Calculated properties

Q: What does r²SCAN+U+rVV10 give for monoclinic Pb3VBr2Cl6 (C2/m)?
A: The hole mass (along b) is 29 m_e.